HfFeGa₅ (P4/mmm), uniaxially strained by -1.2% along [100] / MS-B86bl / volume 16 A^3/atom
MgPtIn (F-43m) / LDA / minimum optical phonon frequency ω_min at the Γ point (imaginary modes negative) 147.2 cm-1